DFT results

| Crystal | System | Method | Remark | Result |
|---|---|---|---|---|
| an adlayer of atomic Cl on Rh(100) | 1.16 nm² cell | rev-vdW-DF2 | - | adlayer formation energy per adsorbate at 0.9/nm², with gas-phase Cl2 as the reference state -2.42 eV; adlayer formation energy per adsorbate at 3.4/nm², with gas-phase Cl2 as the reference state -2.39 eV; adlayer formation energy per adsorbate at 5.2/nm², with gas-phase Cl2 as the reference state -2.27 eV; adlayer formation energy per adsorbate at 6.9/nm², with gas-phase Cl2 as the reference state -2.17 eV; adlayer formation energy per adsorbate at 7.7/nm², with gas-phase Cl2 as the reference state -2.05 eV; adlayer formation energy per adsorbate at 8.6/nm², with gas-phase Cl2 as the reference state -1.95 eV |
| adlayer of NiCp on Al-terminated Ni2Al3(10-11) | 1.21 nm² cell | RPBE//rev-vdW-DF2 | not checked against measurements | adlayer formation energy per adsorbate at 0.8/nm², with bulk Ni, gaseous CH4 and gaseous H2 as reference states 4.66 eV; adlayer formation energy per adsorbate at 1.7/nm², with bulk Ni, gaseous CH4 and gaseous H2 as reference states 4.70 eV; adlayer formation energy per adsorbate at 2.5/nm², with bulk Ni, gaseous CH4 and gaseous H2 as reference states 4.88 eV; adlayer formation energy per adsorbate at 3.3/nm², with bulk Ni, gaseous CH4 and gaseous H2 as reference states 5.32 eV; adlayer formation energy per adsorbate at 4.1/nm², with bulk Ni, gaseous CH4 and gaseous H2 as reference states 5.98 eV |